DFT results

Within transition-state theory on optB88-vdW//r2SCAN+rVV10, the reaction Ru(dmbd)(CO)3 → Ru(dmbd)(CO)2* + CO (Ru(dmbd)(CO)3 = tricarbonyl(2,3-dimethylbutadiene)ruthenium) on hydroxylated wurtzite ZnO(0001) (5.6 bridging OH/nm²) (lateral cell area 1.08 nm², under 10 Pa of gas) (remark: r2SCAN+rVV10 missed its lab check on sticking probabilities; a lower, reacted state exists; the polar slab has an unscreened field) is found to have a log10 of the net rate per site in s⁻¹, ignoring competing reactions (150 °C) of -7.2, a log10 of the net rate per site in s⁻¹, ignoring competing reactions (250 °C) of -6.2, a log10 of the net rate per site in s⁻¹, ignoring competing reactions (350 °C) of -5.5 and a log10 of the net rate per site in s⁻¹, ignoring competing reactions (450 °C) of -4.9. Within transition-state theory on rev-vdW-DF2//r2SCAN+rVV10, the reaction [C4H10O3P]* + Ru(tmm)(CO)3 → [C4H10O3P]Ru(tmm)(CO)2* + CO (Ru(tmm)(CO)3 = tricarbonyl(trimethylenemethane)ruthenium) at a full inhibitor layer of butylphosphonic acid (bound by BuPO3H2 → PC4H10O3* + ½ H2; 5.4 per nm²) on pristine Co(0001) (lateral cell area 1.47 nm², under 10 Pa of gas) (remark: not checked against measurements; a structure isn't fully relaxed; from a constrained structure, not a true saddle; the final products' energy is unknown; with estimated vibrations) is found to have a log10 of the net rate per site in s⁻¹, ignoring competing reactions (150 °C) of -80.7, a log10 of the net rate per site in s⁻¹, ignoring competing reactions (250 °C) of -65.5 and a log10 of the net rate per site in s⁻¹, ignoring competing reactions (350 °C) of -55.2. The reaction [C3H3N2]* + Ru(tmm)(CO)3 → [C3H3N2]Ru(tmm)(CO)2* + CO (Ru(tmm)(CO)3 = tricarbonyl(trimethylenemethane)ruthenium) at a full inhibitor layer of imidazole (bound by imidazole → C3H3N2* + ½ H2; 3.9 per nm²), less one molecule per cell, on bare TiN(100) (1.78 nm² cell, gas at 10 Pa) was studied in transition-state theory on r2SCAN+rVV10 (remark: not checked against measurements; an unconfirmed saddle; with estimated vibrations), where its log10 of the net rate per site in s⁻¹, ignoring competing reactions (150 °C) equals -3.3, its log10 of the net rate per site in s⁻¹, ignoring competing reactions (250 °C) equals -2.7 and its log10 of the net rate per site in s⁻¹, ignoring competing reactions (350 °C) equals -2.6. The reaction C8H10N* + H2 → PhNMe2 + H* at a full inhibitor layer of N,N-dimethylaniline (bound by PhNMe2 → C8H10N* + ½ H2; 1.9 per nm²) on pristine Ru(0001) (lateral cell area 1.57 nm², under 10 Pa of gas) was studied in transition-state theory on r2SCAN+rVV10 (remark: this method missed its lab check on layers' densities and losses; a lower path may exist; the loss may only thin the layer; the saddle may be that of another motion), where its log10 of the net rate per site in s⁻¹, ignoring competing reactions (150 °C) equals -13.0, its log10 of the net rate per site in s⁻¹, ignoring competing reactions (250 °C) equals -7.6, its log10 of the net rate per site in s⁻¹, ignoring competing reactions (350 °C) equals -4.8 and its log10 of the net rate per site in s⁻¹, ignoring competing reactions (450 °C) equals -2.9. The reaction Ru(PhEt)(Et-chd) → Ru(PhEt)* + Et-chd* (Ru(PhEt)(Et-chd) = (1-ethyl-1,4-cyclohexadiene)(ethylbenzene)ruthenium) at a full inhibitor layer of butanethiol (bound by BuSH → C4H9S* + ½ H2; 6.1 per nm²), less one molecule per cell, on pristine Cu(111) (lateral cell area 1.48 nm², under 10 Pa of gas) was studied in transition-state theory on r2SCAN+rVV10 (remark: not checked against measurements; a surface atom is drawn up, over an unknown barrier; from a constrained structure, not a true saddle; its electronic state is in doubt; the final products' energy is unknown; the inhibitors move aside, over an unknown barrier; with estimated vibrations), where its log10 of the net rate per site in s⁻¹, ignoring competing reactions (150 °C) equals -45.0, its log10 of the net rate per site in s⁻¹, ignoring competing reactions (250 °C) equals -36.3 and its log10 of the net rate per site in s⁻¹, ignoring competing reactions (350 °C) equals -30.3. Within transition-state theory on rev-vdW-DF2//r2SCAN+rVV10, the reaction Hf(NMe2)4 → Hf(NMe2)3* + NMe2* (Hf(NMe2)4 = tetrakis(dimethylamido)hafnium) at a full inhibitor layer of aniline (bound by aniline → C6H6N* + H*; 1.7 per nm²), less one molecule per cell, on bare amorphous HfO2 (1.19 nm² cell, gas at 10 Pa) (remark: not checked against measurements; from a constrained structure, not a true saddle; one patch of a glass that a learned potential made; other bonds change too; the constraint may raise the top; the reference layer relaxed to a lower form; with estimated vibrations) is found to have a log10 of the net rate per site in s⁻¹, ignoring competing reactions (150 °C) of 2.4, a log10 of the net rate per site in s⁻¹, ignoring competing reactions (250 °C) of 3.9 and a log10 of the net rate per site in s⁻¹, ignoring competing reactions (350 °C) of 4.0. Within transition-state theory on r2SCAN+rVV10, the reaction Hf(NMe2)4 → C8H23HfN4* + H* (by C-H scission; Hf(NMe2)4 = tetrakis(dimethylamido)hafnium) at a full inhibitor layer of (3-aminopropyl)triethoxysilane (bound by APTES → SiC7H18NO2* + C2H5O*; 1.3 per nm²), less one molecule per cell, on pristine W(110) (lateral cell area 1.48 nm², under 10 Pa of gas) (remark: not checked against measurements; an unconfirmed saddle; with estimated vibrations) is found to have a log10 of the net rate per site in s⁻¹, ignoring competing reactions (150 °C) of 4.1, a log10 of the net rate per site in s⁻¹, ignoring competing reactions (250 °C) of 4.1 and a log10 of the net rate per site in s⁻¹, ignoring competing reactions (350 °C) of 4.0. Within transition-state theory on ωB97M-V//r2SCAN+rVV10, the reaction Ru(tmm)(CO)3 → Ru(tmm)(CO)2* + CO (Ru(tmm)(CO)3 = tricarbonyl(trimethylenemethane)ruthenium) on (101)-oriented α-cristobalite SiO2 capped with 4.9 OCH3 per nm² of surface (lateral cell area 1.63 nm², under 10 Pa of gas) (remark: r2SCAN+rVV10 missed its lab check on sticking probabilities) is found to have a log10 of the net rate per site in s⁻¹, ignoring competing reactions (150 °C) of -14.1, a log10 of the net rate per site in s⁻¹, ignoring competing reactions (250 °C) of -11.4, a log10 of the net rate per site in s⁻¹, ignoring competing reactions (350 °C) of -9.6 and a log10 of the net rate per site in s⁻¹, ignoring competing reactions (450 °C) of -8.3. The reaction O-H* + Si(nPr)(OMe)3 → O-Si(nPr)(OMe)2* + MeOH (Si(nPr)(OMe)3 = trimethoxy(propyl)silane) on β-Si3N4(0001) with mixed OH/NH termination (6.0 and 6.0 groups per nm², respectively) (lateral cell area 1.50 nm², under 10 Pa of gas) was studied in transition-state theory on optB88-vdW//r2SCAN+rVV10 (remark: r2SCAN+rVV10 missed its lab check on sticking probabilities; a lower path may exist; the slab has a lower form), where its log10 of the net rate per site in s⁻¹, ignoring competing reactions (150 °C) equals -4.0, its log10 of the net rate per site in s⁻¹, ignoring competing reactions (250 °C) equals -3.9, its log10 of the net rate per site in s⁻¹, ignoring competing reactions (350 °C) equals -3.9 and its log10 of the net rate per site in s⁻¹, ignoring competing reactions (450 °C) equals -3.9. Within transition-state theory on rev-vdW-DF2//r2SCAN+rVV10, the reaction MoCl5 → MoCl4* + Cl* at a full inhibitor layer of butanethiol (bound by BuSH → C4H9S* + H*; 3.6 per nm²) on bare CoSi2(111) slab with a Si-Co-Si top trilayer (lateral cell area 1.10 nm², under 10 Pa of gas) (remark: not checked against measurements; a product has no bond to the surface, and might desorb; each molecule is taken to wait as the bound ion; from a constrained structure, not a true saddle; the adsorbed precursor is ionized, so this holds only at about one per cell; the product can fall back, so it assumes a further step that takes 1 s; with estimated vibrations) is found to have a log10 of the net rate per site in s⁻¹, ignoring competing reactions (250 °C) of -3.4, a log10 of the net rate per site in s⁻¹, ignoring competing reactions (400 °C) of -5.4 and a log10 of the net rate per site in s⁻¹, ignoring competing reactions (550 °C) of -7.0. The reaction O-H* + Mo(cht)(CO)3 → O-Mo(CO)3(cht·H)* (Mo(cht)(CO)3 = tricarbonyl(cycloheptatriene)molybdenum) on wurtzite-structure (B4) CoO(0001) with 5.7 bridging OH per nm², standing in for the native oxide of cobalt (lateral cell area 1.40 nm², under 10 Pa of gas) was studied in transition-state theory on rev-vdW-DF2//r2SCAN+rVV10 (remark: this method missed its lab check on sticking probabilities; includes a rearrangement of the surface; the adsorbed molecule has a nearly broken bond; the product can fall back, so it assumes a further step that takes 1 s; this method nearly closes the oxide's gap; with estimated vibrations), where its log10 of the net rate per site in s⁻¹, ignoring competing reactions (150 °C) equals -10.2, its log10 of the net rate per site in s⁻¹, ignoring competing reactions (250 °C) equals -11.1, its log10 of the net rate per site in s⁻¹, ignoring competing reactions (350 °C) equals -11.7 and its log10 of the net rate per site in s⁻¹, ignoring competing reactions (450 °C) equals -12.1. Within transition-state theory on r2SCAN+rVV10, the reaction N-H* + SiMe3(NMe2) → N-SiMe3* + HNMe2 (SiMe3(NMe2) = (dimethylamino)trimethylsilane) on θ-TaN(0001) with a complete NH layer occupying the sites of the next N layer (lateral cell area 0.89 nm², under 10 Pa of gas) (remark: this method missed its lab check on sticking probabilities; a structure isn't fully relaxed) is found to have a log10 of the net rate per site in s⁻¹, ignoring competing reactions (150 °C) of -30.7, a log10 of the net rate per site in s⁻¹, ignoring competing reactions (250 °C) of -25.6, a log10 of the net rate per site in s⁻¹, ignoring competing reactions (350 °C) of -22.0 and a log10 of the net rate per site in s⁻¹, ignoring competing reactions (450 °C) of -19.5. The reaction [C4H9S]* + MoO2Cl2 → Cl* + [C4H9S]MoO2Cl at a full inhibitor layer of butanethiol (bound by BuSH → C4H9S* + ½ H2; 6.5 per nm²), less one molecule per cell, on clean (110)-oriented NiAl surface (lateral cell area 0.92 nm², under 10 Pa of gas) was studied in transition-state theory on rev-vdW-DF2//r2SCAN+rVV10 (remark: not checked against measurements; from a constrained structure, not a true saddle; the adsorbed precursor is ionized, so this holds only at about one per cell; the products lie above the transition state; the reference layer relaxed to a lower form; the top may be a constrained point on the way into the layer; with estimated vibrations), where its log10 of the net rate per site in s⁻¹, ignoring competing reactions (250 °C) equals 2.3, its log10 of the net rate per site in s⁻¹, ignoring competing reactions (400 °C) equals 1.6 and its log10 of the net rate per site in s⁻¹, ignoring competing reactions (550 °C) equals 1.1.